First-principles data

Task: estimate the r²SCAN ΔSCF result for an In atom (neighbours O at 2.04, 2.11, 2.18 and 2.28 Å; H at 1.84 Å; nearest metal Zn at 3.28 Å; 1.84 Å from the defect) at an O vacancy holding one H (charge +1; as H on metal; the missing O was bonded to 2 In, 1 Ga and 1 Zn; nearest metals In at 2.0 Å, In at 2.2 Å, Zn at 2.5 Å, Ga at 2.8 Å and Zn at 3.6 Å) in amorphous 5:1:3 indium-gallium-zinc oxide (remark: not checked against measurements; a learned potential made the glass; the structure isn't a minimum in HSE06; without the cell's charged background, about 0.2 eV higher per unit of positive charge).
Answer: core-level In 3d binding-energy shift (relative to its element's mean in the defect-free film) 0.07 eV